1. BaAu2S2 in I4/mmm: DFT-r2SCAN density 8.806 g/cm³, mean distance to the nearest neighbour 2.833 Å, lattice constant a 4.062 Å, lattice constant c 13.61 Å, mean distance from the Au site to its 4 nearest neighbours 2.721 Å
2. ordered Si$_{0.5}$Sn$_{0.5}$ in P$\bar{6}$m2, ε$_{biax}$ = -1.6% in the (0001) plane: TPSS volume 26.9 Å³/atom